Calculated properties

At the r2SCAN level, Ru$_{3}$Y$_{5}$ (space group P4/mmm) shows a mass density of 6.52 g/cm3, an energy relative to competing phases of 7 meV atom⁻¹, an E$_{coh}$ of 5.26 eV per atom and a total DOS at the Fermi energy of 0.49 per eV per atom.
According to r2SCAN, the Mg$_{4}$CsP$_{3}$(001) surface (space group P4/mmm) has a surface energy γ of 0.27 J/m².
At the r2SCAN level, BiMgCs (space group P4/nmm) shows a mass density of 5.24 g/cm3, an energy relative to competing phases of -125 meV atom⁻¹ and an E$_{coh}$ of 2.19 eV per atom.
According to r2SCAN, Ni$_{3}$CoSi$_{4}$ (space group R3) has a calculated band gap of 0.00 eV.
According to r2SCAN, Ag$_{2}$NdCa$_{2}$ (space group P4/mbm) (remark: 4f moments left out) has a magnetic moment per atom of 0.00 μB per atom.
At the r2SCAN level, Ga4As2O9 (space group Pbam) shows a magnetic moment per atom of 0.00 μB per atom.
According to r²SCAN+rVV10, CsGe6Nb24Te24 (space group P2/m) has a modulus of elasticity in shear of 17 GPa and a Young modulus of 43 GPa.
At the r2SCAN level, SnNi$_{6}$Sb (space group P4/mmm) shows a volume per atom of 12.6 Å³/atom.